Calculations on TaMo3Se6Te2 in Cm (ε = +2% along [100], all other strain components zero) with HSE06+D3(BJ) yield a calculated E_gap of 0.00 eV.